Relaxed structures from a DFT study of Ge on Si's site next to O on C's site in SiC (P63mc)

They can include metastable forms and reference structures, such as a clean host or a free molecule. Learned potentials proposed many of the starting structures, and made any amorphous part.

A periodic cell (C199GeOSi199, charge +2), relaxed in HSE06:
400
Lattice="15.3642 0 0 -7.6821 13.3058 0 0 0 20.1129" pbc="T T T"
Si 7.682 7.984 -0.002
C 0 -0.001 1.885
C 3.073 -0.001 1.884
C 6.146 0 1.885
C 9.218 0 1.885
C 12.291 -0.001 1.884
C -1.538 2.661 1.886
C 1.537 2.661 1.886
C 4.611 2.662 1.884
C 7.682 2.662 1.885
C 10.753 2.662 1.884
C -3.074 5.323 1.885
C 0 5.324 1.886
C 3.074 5.323 1.885
C 6.146 5.323 1.885
C 9.218 5.323 1.885
C -4.61 7.984 1.885
C -1.538 7.985 1.884
C 1.537 7.985 1.884
C 4.609 7.984 1.885
C 7.682 7.984 1.885
C -6.146 10.645 1.885
C -3.073 10.645 1.885
C 0 10.645 1.885
C 3.073 10.645 1.885
C 6.146 10.645 1.885
Si 0 1.772 2.503
Si 3.078 1.771 2.503
Si 6.147 1.774 2.51
Si 9.217 1.774 2.51
Si 12.286 1.771 2.503
Si -1.539 4.437 2.503
Si 1.539 4.437 2.503
Si 4.611 4.436 2.509
Si 7.682 4.436 2.511
Si 10.753 4.436 2.509
Si -3.074 7.098 2.509
Si 0 7.103 2.503
Si 3.074 7.098 2.509
Si 6.146 7.097 2.511
Si 9.218 7.097 2.511
Si -4.609 9.758 2.511
Si -1.537 9.76 2.51
Si 1.536 9.76 2.51
Si 4.609 9.758 2.511
Si 7.682 9.757 2.511
Si -6.145 12.417 2.509
Si -3.071 12.418 2.51
Si 0 12.419 2.511
Si 3.071 12.418 2.51
Si 6.145 12.417 2.509
C 0 1.774 4.406
C 3.082 1.769 4.401
C 6.147 1.774 4.406
C 9.217 1.774 4.405
C 12.282 1.769 4.401
C -1.537 4.436 4.406
C 1.537 4.436 4.406
C 4.61 4.435 4.406
C 7.682 4.435 4.406
C 10.754 4.435 4.406
C -3.073 7.097 4.406
C 0 7.108 4.401
C 3.073 7.097 4.406
C 6.146 7.097 4.405
C 9.218 7.097 4.405
C -4.609 9.758 4.406
C -1.537 9.76 4.406
C 1.536 9.76 4.406
C 4.609 9.758 4.406
C 7.682 9.758 4.405
C -6.145 12.419 4.406
C -3.072 12.418 4.406
C 0 12.419 4.406
C 3.071 12.418 4.406
C 6.145 12.419 4.406
Si 6.147 0 5.024
Si 9.217 0 5.024
Si 1.551 2.653 4.983
Si 4.617 2.662 5.021
Si 7.682 2.662 5.024
Si 10.747 2.662 5.021
Si 13.813 2.653 4.983
Si 0 5.34 4.983
Si 3.079 5.326 5.019
Si 6.148 5.324 5.023
Si 9.216 5.324 5.023
Si 12.285 5.326 5.019
Si -1.541 7.99 5.021
Si 1.541 7.99 5.021
Si 4.612 7.985 5.023
Si 7.682 7.984 5.024
Si 10.752 7.985 5.023
Si -3.074 10.645 5.024
Si 0 10.646 5.024
Si 3.073 10.645 5.024
Si 6.146 10.642 5.023
Si 9.218 10.642 5.023
Si -4.606 13.299 5.021
Si 4.606 13.299 5.021
Si 7.682 13.299 5.019
C 0 -0.001 6.914
C 6.146 0 6.913
C 9.217 0 6.913
C 1.596 2.627 6.903
C 13.768 2.627 6.903
C 4.618 2.66 6.914
C 7.682 2.661 6.913
C 10.746 2.66 6.914
C -3.074 5.323 6.914
C 3.073 5.323 6.914
C 6.146 5.323 6.913
C 9.218 5.323 6.913
C 0 5.392 6.903
C -4.61 7.984 6.913
C -1.54 7.992 6.914
C 1.54 7.992 6.914
C 4.61 7.984 6.913
C 7.682 7.984 6.913
C -6.146 10.644 6.913
C -3.073 10.645 6.913
C 0 10.646 6.913
C 3.072 10.645 6.913
C 6.145 10.644 6.913
C -4.604 13.299 6.914
C 4.604 13.299 6.914
Ge 0 3.549 7.339
Si 1.545 0.859 7.533
Si 4.615 0.884 7.54
Si 7.682 0.887 7.541
Si 10.749 0.884 7.54
Si 13.818 0.859 7.533
Si 3.102 3.555 7.533
Si 6.152 3.55 7.539
Si 9.211 3.55 7.539
Si 12.262 3.555 7.533
Si -1.557 6.232 7.533
Si 1.557 6.232 7.533
Si 4.617 6.214 7.54
Si 7.682 6.212 7.541
Si 10.747 6.214 7.54
Si -3.078 8.876 7.539
Si 0 8.877 7.54
Si 3.078 8.876 7.539
Si 6.147 8.87 7.541
Si 9.217 8.87 7.541
Si -4.608 11.525 7.539
Si -1.536 11.532 7.541
Si 1.536 11.532 7.541
Si 4.607 11.525 7.539
Si 7.682 11.523 7.54
C 1.517 0.907 9.43
C 4.606 0.889 9.434
C 7.682 0.888 9.434
C 10.758 0.889 9.434
C 13.847 0.907 9.431
C 3.046 3.555 9.43
C 6.14 3.551 9.433
C 9.224 3.551 9.433
C 12.318 3.555 9.43
C -1.529 6.183 9.43
C 1.529 6.183 9.43
C 4.607 6.209 9.434
C 7.682 6.21 9.434
C 10.757 6.209 9.434
C -3.072 8.865 9.433
C 0 8.868 9.434
C 3.072 8.865 9.433
C 6.146 8.871 9.434
C 9.218 8.871 9.434
C -4.614 11.536 9.433
C -1.537 11.532 9.434
C 1.537 11.532 9.434
C 4.614 11.536 9.433
C 7.682 11.534 9.434
O 0 3.548 9.575
Si 1.612 2.618 10.108
Si 13.752 2.617 10.108
Si 4.617 2.655 10.062
Si 7.682 2.66 10.058
Si 10.747 2.655 10.062
Si 3.085 5.329 10.069
Si 6.148 5.324 10.059
Si 9.216 5.324 10.059
Si 12.279 5.329 10.069
Si 0 5.411 10.108
Si -1.535 7.994 10.062
Si 1.535 7.994 10.062
Si 4.612 7.985 10.059
Si 7.682 7.984 10.058
Si 10.752 7.985 10.059
Si -3.071 10.646 10.058
Si 0 10.648 10.058
Si 3.071 10.646 10.058
Si 6.146 10.642 10.059
Si 9.218 10.642 10.059
Si -4.6 13.302 10.062
Si -1.534 13.304 10.058
Si 1.533 13.304 10.058
Si 4.599 13.302 10.062
Si 7.682 13.292 10.069
C 0 -0.001 11.944
C 3.07 0.002 11.942
C 6.145 0.001 11.941
C 9.219 0.001 11.941
C 12.294 0.002 11.942
C -1.526 2.667 11.943
C 1.526 2.667 11.944
C 4.607 2.663 11.942
C 7.682 2.663 11.941
C 10.757 2.663 11.942
C -3.074 5.323 11.944
C 0 5.311 11.943
C 3.074 5.323 11.944
C 6.146 5.323 11.942
C 9.218 5.323 11.942
C -4.61 7.984 11.942
C -1.537 7.981 11.942
C 1.536 7.981 11.942
C 4.61 7.984 11.942
C 7.682 7.984 11.942
C -6.146 10.645 11.942
C -3.074 10.644 11.941
C 0 10.644 11.941
C 3.074 10.644 11.941
C 6.146 10.645 11.942
Si 0 1.76 12.588
Si 3.085 1.767 12.582
Si 6.149 1.773 12.575
Si 9.215 1.773 12.575
Si 12.279 1.767 12.582
Si -1.549 4.443 12.588
Si 1.549 4.443 12.588
Si 4.616 4.437 12.578
Si 7.682 4.436 12.575
Si 10.748 4.437 12.578
Si -3.078 7.101 12.578
Si 0 7.111 12.582
Si 3.077 7.101 12.578
Si 6.147 7.098 12.575
Si 9.217 7.098 12.575
Si -4.61 9.758 12.575
Si -1.537 9.762 12.575
Si 1.537 9.762 12.575
Si 4.61 9.758 12.575
Si 7.682 9.756 12.575
Si -6.144 12.413 12.578
Si -3.07 12.417 12.575
Si 0 12.419 12.574
Si 3.07 12.417 12.575
Si 6.144 12.413 12.578
C 0 1.775 14.465
C 3.07 1.776 14.463
C 6.145 1.775 14.462
C 9.219 1.775 14.462
C 12.294 1.776 14.463
C -1.536 4.435 14.465
C 1.536 4.435 14.465
C 4.609 4.436 14.464
C 7.682 4.436 14.463
C 10.755 4.436 14.464
C -3.073 7.097 14.464
C 0 7.094 14.463
C 3.073 7.097 14.464
C 6.146 7.097 14.463
C 9.218 7.097 14.463
C -4.61 9.758 14.463
C -1.537 9.757 14.462
C 1.536 9.757 14.462
C 4.609 9.758 14.463
C 7.682 9.758 14.463
C -6.146 12.419 14.464
C -3.074 12.419 14.462
C 0 12.419 14.462
C 3.073 12.419 14.462
C 6.146 12.419 14.464
Si 6.146 0 15.087
Si 9.218 0 15.087
Si -1.537 2.661 15.093
Si 1.537 2.661 15.093
Si 4.611 2.663 15.088
Si 7.682 2.662 15.087
Si 10.752 2.663 15.088
Si 0 5.323 15.093
Si 3.076 5.325 15.09
Si 6.147 5.324 15.088
Si 9.217 5.324 15.088
Si 12.287 5.325 15.09
Si -1.539 7.985 15.088
Si 1.539 7.985 15.088
Si 4.611 7.985 15.088
Si 7.682 7.984 15.087
Si 10.753 7.985 15.088
Si -3.074 10.645 15.087
Si 0 10.645 15.087
Si 3.073 10.645 15.087
Si 6.146 10.643 15.088
Si 9.218 10.643 15.088
Si -4.609 13.303 15.088
Si 4.609 13.303 15.088
Si 7.682 13.302 15.09
C 0 0 16.971
C 3.073 0.001 16.97
C 6.146 0 16.97
C 9.218 0 16.97
C 12.291 0.001 16.97
C -1.536 2.662 16.972
C 1.536 2.662 16.972
C 4.609 2.661 16.97
C 7.682 2.661 16.97
C 10.755 2.661 16.97
C -3.073 5.323 16.971
C 0 5.322 16.972
C 3.073 5.323 16.971
C 6.146 5.323 16.971
C 9.218 5.323 16.971
C -4.609 7.984 16.971
C -1.536 7.984 16.97
C 1.536 7.984 16.97
C 4.609 7.984 16.971
C 7.682 7.984 16.971
C -6.146 10.645 16.971
C -3.073 10.645 16.97
C 0 10.645 16.97
C 3.072 10.645 16.97
C 6.146 10.645 16.971
Si 1.537 0.886 17.601
Si 4.61 0.887 17.6
Si 7.682 0.887 17.599
Si 10.754 0.887 17.6
Si 13.827 0.886 17.601
Si 0 3.548 17.602
Si 3.074 3.549 17.601
Si 6.146 3.549 17.6
Si 9.218 3.549 17.6
Si 12.29 3.549 17.601
Si -1.537 6.211 17.601
Si 1.537 6.211 17.601
Si 4.61 6.21 17.6
Si 7.682 6.21 17.6
Si 10.754 6.21 17.6
Si -3.074 8.871 17.6
Si 0 8.872 17.6
Si 3.073 8.871 17.6
Si 6.146 8.871 17.6
Si 9.218 8.871 17.6
Si -4.609 11.531 17.6
Si -1.536 11.532 17.599
Si 1.536 11.532 17.599
Si 4.609 11.531 17.6
Si 7.682 11.531 17.6
C 1.536 0.887 19.491
C 4.609 0.887 19.491
C 7.682 0.887 19.491
C 10.755 0.887 19.491
C 13.828 0.887 19.491
C 0 3.548 19.492
C 3.073 3.549 19.491
C 6.146 3.549 19.49
C 9.218 3.549 19.49
C 12.291 3.549 19.491
C -1.537 6.21 19.491
C 1.536 6.21 19.491
C 4.609 6.21 19.491
C 7.682 6.21 19.491
C 10.755 6.21 19.491
C -3.073 8.871 19.49
C 0 8.871 19.491
C 3.073 8.871 19.49
C 6.146 8.871 19.491
C 9.218 8.871 19.491
C -4.609 11.532 19.49
C -1.537 11.532 19.491
C 1.536 11.532 19.491
C 4.609 11.532 19.49
C 7.682 11.532 19.491
Si 0 -0.001 20.109
Si 3.074 -0.001 20.109
Si 6.146 0 20.11
Si 9.218 0 20.11
Si 12.29 -0.001 20.109
Si -1.538 2.661 20.109
Si 1.537 2.661 20.109
Si 4.611 2.661 20.109
Si 7.682 2.661 20.11
Si 10.753 2.661 20.109
Si -3.074 5.323 20.109
Si 0 5.324 20.109
Si 3.074 5.323 20.109
Si 6.146 5.323 20.111
Si 9.218 5.323 20.111
Si -4.61 7.984 20.111
Si -1.537 7.985 20.109
Si 1.537 7.985 20.109
Si 4.609 7.984 20.111
Si -6.146 10.644 20.111
Si -3.073 10.645 20.11
Si 0 10.646 20.11
Si 3.072 10.645 20.11
Si 6.145 10.644 20.111

A periodic cell (C199GeOSi199, charge +1, net moment 1 μB), relaxed in HSE06:
400
Lattice="15.3642 0 0 -7.6821 13.3058 0 0 0 20.1129" pbc="T T T"
Si 0 0 0
Si 3.073 0 0.001
Si 6.146 0 0
Si -1.537 2.661 0
Si 1.537 2.661 0.002
Si 4.609 2.661 0.002
Si 7.683 2.661 0
Si 10.755 2.661 -0.002
Si 0 5.323 -0.001
Si 3.073 5.324 0
Si 6.146 5.323 -0.001
Si -6.146 10.644 -0.002
Si -3.073 10.644 -0.002
C -1.536 2.659 1.886
C 1.538 2.658 1.891
C 4.607 2.658 1.891
C 7.682 2.659 1.886
C 10.755 2.659 1.885
C -3.073 5.32 1.884
C 0 5.321 1.885
C 3.073 5.322 1.886
C 6.145 5.321 1.885
C 9.218 5.32 1.884
C -1.536 7.981 1.884
C 1.537 7.983 1.884
C 4.609 7.983 1.884
C 7.682 7.981 1.884
C 10.755 7.98 1.884
C -6.146 10.643 1.887
C -3.073 10.643 1.887
C 0 10.643 1.884
C 3.073 10.644 1.884
C 6.145 10.643 1.884
C -7.681 13.304 1.888
C -4.609 13.303 1.889
C -1.537 13.304 1.888
C 1.537 13.304 1.885
C 4.609 13.304 1.885
Si 0 1.773 2.513
Si 3.073 1.768 2.52
Si 6.146 1.773 2.513
Si 9.219 1.772 2.512
Si 12.291 1.772 2.512
Si -1.536 4.433 2.512
Si 1.537 4.434 2.513
Si 4.608 4.434 2.513
Si 7.682 4.433 2.512
Si 10.755 4.433 2.512
Si -3.072 7.093 2.51
Si 0.002 7.094 2.511
Si 3.073 7.095 2.512
Si 6.144 7.094 2.511
Si 9.218 7.093 2.51
Si -4.609 9.753 2.508
Si -1.534 9.754 2.509
Si 1.537 9.756 2.511
Si 4.608 9.756 2.511
Si 7.68 9.754 2.509
Si -6.145 12.417 2.514
Si -3.073 12.417 2.514
Si 0.001 12.417 2.511
Si 3.073 12.417 2.511
Si 6.145 12.417 2.511
C 0 1.771 4.406
C 3.073 1.761 4.422
C 6.145 1.771 4.406
C 9.218 1.772 4.406
C 12.292 1.772 4.406
C -1.535 4.432 4.405
C 1.538 4.432 4.405
C 4.607 4.432 4.405
C 7.681 4.432 4.405
C 10.755 4.432 4.405
C -3.072 7.091 4.404
C 0.003 7.092 4.403
C 3.073 7.095 4.405
C 6.143 7.093 4.403
C 9.217 7.091 4.404
C -4.609 9.751 4.404
C -1.533 9.751 4.404
C 1.537 9.755 4.405
C 4.609 9.755 4.405
C 7.679 9.751 4.404
C -6.145 12.412 4.413
C -3.073 12.412 4.413
C 0.001 12.415 4.404
C 3.073 12.417 4.404
C 6.145 12.415 4.404
Si 6.15 -0.001 5.021
Si 15.36 -0.001 5.021
Si 1.535 2.66 5.026
Si 4.61 2.66 5.026
Si 7.682 2.659 5.026
Si 10.755 2.658 5.025
Si 13.828 2.659 5.026
Si 0.002 5.319 5.024
Si 3.073 5.321 5.025
Si 6.144 5.318 5.024
Si 9.218 5.316 5.024
Si 12.292 5.316 5.024
Si -1.533 7.975 5.02
Si 1.537 7.981 5.024
Si 4.608 7.981 5.024
Si 7.679 7.975 5.02
Si 10.755 7.973 5.019
Si -3.068 10.634 5.009
Si 0.003 10.642 5.022
Si 3.073 10.643 5.024
Si 6.143 10.642 5.022
Si 9.214 10.634 5.009
Si -4.609 13.29 5.039
Si 1.538 13.304 5.024
Si 4.608 13.304 5.024
C -1.535 2.658 6.914
C 1.539 2.659 6.91
C 4.607 2.659 6.91
C 7.68 2.658 6.914
C 10.755 2.657 6.913
C 0.003 5.319 6.91
C 3.073 5.322 6.912
C 6.142 5.319 6.91
C 9.217 5.316 6.912
C 12.293 5.316 6.912
C -1.531 7.973 6.908
C 1.537 7.982 6.912
C 4.609 7.982 6.912
C 7.677 7.973 6.908
C 10.755 7.972 6.911
C -3.065 10.624 6.91
C -0.001 10.641 6.912
C 3.073 10.643 6.912
C 6.147 10.641 6.912
C 9.211 10.624 6.911
C -1.534 13.303 6.909
C 1.537 13.303 6.911
C 4.609 13.303 6.911
C 7.68 13.303 6.909
C -4.609 13.269 6.976
Si 1.521 0.894 7.541
Si 4.625 0.894 7.541
Si 7.686 0.886 7.541
Si 10.755 0.884 7.54
Si 13.823 0.886 7.541
Si 0 3.548 7.543
Si 3.073 3.55 7.542
Si 6.146 3.548 7.543
Si 9.218 3.542 7.541
Si 12.291 3.542 7.541
Si -1.533 6.199 7.539
Si 1.537 6.209 7.541
Si 4.609 6.209 7.541
Si 7.679 6.199 7.539
Si 10.755 6.194 7.539
Si -3.066 8.841 7.531
Si 9.212 8.841 7.531
Si 0.002 8.866 7.538
Si 3.073 8.87 7.54
Si 6.144 8.866 7.538
Si -4.609 11.464 7.463
Si -1.532 11.533 7.526
Si 1.537 11.531 7.538
Si 4.609 11.531 7.538
Si 7.678 11.533 7.526
O -4.609 11.089 9.249
C 7.688 0.883 9.434
C 10.755 0.883 9.433
C 13.821 0.883 9.434
C 1.463 0.952 9.417
C 4.683 0.952 9.417
C 9.219 3.542 9.434
C 12.291 3.542 9.434
C -0.011 3.567 9.435
C 3.073 3.56 9.436
C 6.156 3.567 9.435
C -1.537 6.203 9.431
C 1.535 6.216 9.434
C 4.611 6.216 9.434
C 7.683 6.203 9.431
C 10.755 6.194 9.431
C -3.065 8.832 9.428
C 9.21 8.832 9.428
C -0.004 8.871 9.431
C 3.073 8.874 9.432
C 6.15 8.871 9.431
C -1.579 11.537 9.42
C 1.528 11.532 9.431
C 4.618 11.532 9.431
C 7.725 11.537 9.42
Si -3.03 10.565 10.045
Si 9.176 10.565 10.045
Si 6.157 0.011 10.062
Si 9.222 0.001 10.057
Si 12.288 0.001 10.057
Si 15.353 0.011 10.062
Ge 3.073 0.184 10.147
Si -1.537 2.663 10.057
Si 1.523 2.703 10.065
Si 4.622 2.703 10.065
Si 7.682 2.662 10.057
Si 10.755 2.657 10.056
Si -0.002 5.331 10.058
Si 3.073 5.334 10.058
Si 6.148 5.331 10.058
Si 9.217 5.313 10.056
Si 12.293 5.313 10.056
Si -1.524 7.962 10.057
Si 1.538 7.988 10.055
Si 4.608 7.988 10.055
Si 7.669 7.962 10.057
Si 10.755 7.953 10.058
Si -0.007 10.642 10.053
Si 3.073 10.645 10.055
Si 6.153 10.642 10.053
C 0.005 0.004 11.943
C 6.141 0.004 11.943
C 9.218 0.002 11.941
C 12.292 0.002 11.941
C -1.535 2.663 11.943
C 7.681 2.663 11.943
C 10.755 2.661 11.942
C -3.073 5.321 11.941
C -0.002 5.331 11.944
C 3.073 5.332 11.944
C 6.148 5.331 11.944
C 9.218 5.321 11.941
C -1.539 7.986 11.939
C 1.535 7.99 11.94
C 4.611 7.99 11.94
C 7.685 7.986 11.939
C 10.755 7.98 11.939
C 3.073 10.65 11.939
C -6.118 10.659 11.906
C -3.101 10.659 11.906
C -0.008 10.651 11.935
C 6.153 10.651 11.935
C 1.535 2.676 11.951
C 4.611 2.676 11.951
C 3.073 0.035 12.065
Si 0.001 1.783 12.578
Si 3.073 1.817 12.612
Si 6.145 1.783 12.578
Si 9.218 1.777 12.573
Si 12.292 1.777 12.573
Si -1.535 4.438 12.573
Si 1.534 4.45 12.579
Si 4.612 4.45 12.579
Si 7.681 4.438 12.573
Si 10.755 4.434 12.572
Si -3.072 7.092 12.573
Si 0.001 7.102 12.575
Si 3.073 7.105 12.573
Si 6.145 7.102 12.575
Si 9.218 7.092 12.573
Si -4.609 9.749 12.571
Si -1.539 9.76 12.56
Si 1.535 9.762 12.569
Si 4.61 9.762 12.569
Si 7.685 9.76 12.56
Si -6.15 12.429 12.59
Si -3.068 12.429 12.59
Si 0 12.425 12.573
Si 3.073 12.423 12.573
Si 6.146 12.425 12.573
C 0.003 1.778 14.468
C 3.073 1.797 14.492
C 6.143 1.778 14.468
C 9.218 1.777 14.463
C 12.292 1.777 14.463
C -1.536 4.438 14.464
C 1.535 4.445 14.468
C 4.61 4.445 14.468
C 7.682 4.438 14.464
C 10.755 4.437 14.462
C -3.074 7.098 14.461
C -0.001 7.103 14.463
C 3.073 7.104 14.463
C 6.147 7.103 14.463
C 9.219 7.098 14.461
C -4.609 9.762 14.457
C -1.544 9.764 14.451
C 1.534 9.763 14.459
C 4.611 9.763 14.459
C 7.69 9.764 14.451
C -6.15 12.418 14.472
C -3.069 12.418 14.472
C -0.001 12.423 14.462
C 3.073 12.423 14.462
C 6.146 12.423 14.462
Si -0.002 0.004 15.091
Si 3.073 0.009 15.088
Si 6.148 0.004 15.091
Si 9.219 0.004 15.085
Si 12.291 0.004 15.085
Si -1.537 2.664 15.088
Si 1.533 2.674 15.099
Si 4.613 2.674 15.099
Si 7.682 2.664 15.088
Si 10.755 2.663 15.086
Si -3.073 5.323 15.085
Si -0.002 5.328 15.088
Si 3.073 5.33 15.089
Si 6.148 5.328 15.088
Si 9.219 5.323 15.085
Si -4.609 7.984 15.084
Si -1.539 7.987 15.082
Si 1.536 7.989 15.085
Si 4.61 7.989 15.085
Si 7.684 7.987 15.082
Si -6.145 10.647 15.09
Si -3.074 10.647 15.09
Si -0.002 10.649 15.081
Si 3.073 10.649 15.083
Si 6.148 10.649 15.081
C 0 0.003 16.974
C 3.073 0.003 16.973
C 6.146 0.003 16.974
C 9.218 0.002 16.97
C 12.292 0.002 16.97
C -1.536 2.664 16.972
C 1.534 2.667 16.98
C 4.612 2.667 16.98
C 7.682 2.664 16.972
C 10.755 2.663 16.97
C -3.073 5.324 16.97
C -0.001 5.326 16.972
C 3.073 5.326 16.973
C 6.147 5.326 16.972
C 9.219 5.324 16.97
C -4.609 7.986 16.969
C -1.538 7.987 16.967
C 1.536 7.987 16.969
C 4.61 7.987 16.969
C 7.683 7.987 16.967
C -6.145 10.645 16.972
C -3.074 10.645 16.972
C -0.002 10.646 16.966
C 3.073 10.646 16.968
C 6.148 10.646 16.966
Si 1.536 0.891 17.603
Si 4.61 0.891 17.603
Si 7.683 0.889 17.601
Si 10.755 0.888 17.599
Si 13.827 0.889 17.601
Si 9.219 3.55 17.6
Si 12.291 3.55 17.6
Si -0.002 3.552 17.605
Si 3.073 3.552 17.605
Si 6.148 3.552 17.605
Si -1.537 6.212 17.599
Si 1.536 6.212 17.6
Si 4.61 6.212 17.6
Si 7.683 6.212 17.599
Si 10.755 6.21 17.598
Si -3.073 8.872 17.6
Si 0 8.873 17.598
Si 3.073 8.873 17.598
Si 6.146 8.873 17.598
Si 9.219 8.872 17.6
Si -4.609 11.534 17.601
Si -1.537 11.534 17.6
Si 1.536 11.533 17.597
Si 4.61 11.533 17.597
Si 7.682 11.534 17.6
C 1.537 0.887 19.494
C 4.609 0.887 19.494
C 7.682 0.887 19.493
C 10.755 0.887 19.49
C 13.828 0.887 19.493
C 0 3.549 19.495
C 3.073 3.549 19.495
C 6.146 3.549 19.495
C 9.219 3.548 19.491
C 12.291 3.548 19.491
C -1.537 6.21 19.49
C 1.536 6.21 19.491
C 4.61 6.21 19.491
C 7.683 6.21 19.49
C 10.755 6.209 19.49
C -3.073 8.871 19.491
C 0 8.871 19.489
C 3.073 8.871 19.489
C 6.146 8.871 19.489
C 9.219 8.871 19.491
C -4.609 11.532 19.493
C -1.537 11.532 19.491
C 1.536 11.532 19.489
C 4.61 11.532 19.489
C 7.682 11.532 19.491
Si 9.219 0 20.111
Si 12.291 0 20.111
Si -3.073 5.322 20.111
Si 9.219 5.322 20.111
Si -4.609 7.982 20.11
Si -1.536 7.983 20.11
Si 1.537 7.984 20.11
Si 4.609 7.984 20.11
Si 7.682 7.983 20.11
Si 0 10.644 20.11
Si 3.073 10.645 20.109
Si 6.145 10.644 20.11
